First-principles data

quaternary Heusler VFeCoAl (F-43m, #216), (110) surface, d_slab = 4.0 Å by AM05 (remark: doubtful: it includes the strain energy of another functional's geometry) => surface energy 2.7 J m-2
Al2CS (P3m1, #156), (11-20) surface, d_slab = 3.4 Å by PET-MAD-S 1.6+D3(BJ) (machine-learned potential) => surface energy 1.2 J m-2
YbSi (Cmcm), (001) surface, 5.8 Å film by DFT (PBEsol) (remark: doubtful: two programs disagree under PBEsol) => surface energy 1.1 J m-2
rock-salt scandium antimonide (Fm-3m, #225), (001) surface, d_slab = 8.8 Å by DFT (PBEsol) (remark: doubtful: it includes the strain energy of another functional's geometry) => surface energy 0.7 J m-2
Ni6MoSi6 (P6/mmm, #191), (10-11) surface, d_slab = 11.0 Å by MACE-MPA-0 (machine-learned potential) => surface energy 1.9 J m-2
ZrTiN2O (Cc, #9), (010) surface, d_slab = 5.4 Å by DFT (PBEsol) (remark: doubtful: it includes the strain energy of another functional's geometry) => surface energy 1.4 J m-2
SrAuSi3 (I4mm, #107), (100) surface, d_slab = 6.7 Å by r2SCAN meta-GGA (remark: doubtful: it includes the strain energy of another functional's geometry) => surface energy 0.8 J m-2
CoNiGe2 (Pmc21), (010) surface, 17.8 Å film by DFT-LDA (remark: doubtful: it includes the strain energy of another functional's geometry) => surface energy 2.2 J m-2
Ga6P3Sb2As (C2, #5), (100) surface, d_slab = 18.4 Å by DFT (PBE) => surface energy 0.5 J m-2
ScCu2N2Cl (P-6m2, #187), (11-20) surface, d_slab = 6.3 Å by r2SCAN meta-GGA => surface energy 0.6 J m-2
AgCuAl (R3m, #160), (11-20) surface, d_slab = 4.3 Å by DFT (PBE) => surface energy 1.1 J m-2
IrCoGeSi (P2_1, #4), (001) surface, d_slab = 14.3 Å by DFT (PBEsol) (remark: doubtful: it includes the strain energy of another functional's geometry) => surface energy 1.8 J m-2
rock-salt SnTe (Fm-3m), (001) surface, 18.9 Å film by DFT (PBEsol) => surface energy 0.2 J m-2
LiTiO2 (I41/amd), (001) surface, 8.4 Å film by r2SCAN meta-GGA => surface energy 1.0 J m-2
tetragonal germanium dioxide, (001) surface, d_slab = 4.4 Å by SevenNet-l3i5 (machine-learned potential) => surface energy 2.0 J m-2
CaZn2Ge2 (P4/nmm), (100) surface, 8.5 Å film by DFT-LDA (remark: doubtful: it includes the strain energy of another functional's geometry) => surface energy 0.9 J m-2
Ni3Sn (P6_3/mmc, #194), (0001) surface, d_slab = 8.5 Å by SevenNet-l3i5 (machine-learned potential) => surface energy 1.3 J m-2
lanthanum nickel borocarbide (I4/mmm, #139), (100) surface, d_slab = 3.8 Å by SevenNet-0 (machine-learned potential) => surface energy 1.2 J m-2
GaAl2Sb3 (P3m1, #156), (11-20) surface, d_slab = 4.3 Å by DFT (PBEsol) => surface energy 0.5 J m-2
Hf3ZrN4 (Imm2, #44), (100) surface, d_slab = 6.3 Å by MACE-MPA-0 (machine-learned potential) => surface energy 2.1 J m-2
silver, (111) surface, d_slab = 9.6 Å by DFT (PBE) => surface energy 0.8 J m-2; vs observed: Ag (Fm-3m): mean surface energy 1.1 J/m² (solid-vapour, at the melting point)
TaWGe2Si2 (C2/m, #12), (100) surface, d_slab = 8.2 Å by DFT (PBE) => surface energy 1.7 J m-2
NbW2CN2 (C2, #5), (100) surface, d_slab = 12.1 Å by DFT (PBE) (remark: doubtful: it includes the strain energy of another functional's geometry) => surface energy 2.9 J m-2
NaLaAg2Zn2 (Cm, #8), (010) surface, d_slab = 4.7 Å by DFT (PBE) (remark: doubtful: it includes the strain energy of another functional's geometry) => surface energy 0.9 J m-2